Q: What does mTASK give for rhombohedral ZnHfO3 (#148) (remark: doubtful)?
A: The mean electron mass is 1.68 electron masses.

Task: estimate the MGGAC result for tetragonal La2ZrN2Se2 (#139) (remark: doubtful).
Answer: mean electron mass 0.33 electron masses

Task: estimate the r²SCAN result for rhombohedral SrB2PbO6 (#148).
Answer: mean electron mass 0.85 electron masses

Q: What does optB88-vdW give for trigonal Sc2CF2 (#164)?
A: The mean electron mass is 0.63 electron masses.

Task: estimate the r²SCAN result for cubic K2TeBr6 (-1% uniaxial strain along [001]).
Answer: mean electron mass 0.39 electron masses

Task: estimate the PBEsol+SOC result for tetragonal Na2MgH4 (#139) (remark: doubtful).
Answer: mean electron mass 0.57 electron masses

Q: What does LDA give for Sr2SI2 (R-3m)?
A: The mean electron mass is 0.68 electron masses.

Q: What does HSE06+D3(BJ) give for monoclinic O (#12) (at 6 GPa)?
A: The mean electron mass is 1.04 electron masses.

Task: estimate the r²SCAN result for cubic BN (#216).
Answer: mean electron mass 0.37 electron masses

Task: estimate the HSE06+D3 result for monoclinic C4OS5 (#7).
Answer: mean electron mass 1.47 electron masses

Q: What does r²SCAN give for cubic Li2CdSi (#216)?
A: The mean electron mass is 0.40 electron masses.

Task: estimate the HISS result for triclinic C20H16 (#2) (at 4.5 GPa) (remark: doubtful).
Answer: mean electron mass 2.82 electron masses

Q: What does LDA give for monoclinic C6H8N2O3 (#15) (at 1.5 GPa) (remark: doubtful)?
A: The mean electron mass is 3.89 electron masses.

Task: estimate the r²SCAN result for orthorhombic CuC2N3 (#63).
Answer: mean electron mass 0.37 electron masses

Task: estimate the HSE06+D3(BJ) result for trigonal Ca2TeCl2 (#164).
Answer: mean electron mass 0.47 electron masses

Q: What does r²SCAN+rVV10 give for bromellite (BeO)?
A: The mean electron mass is 0.58 electron masses.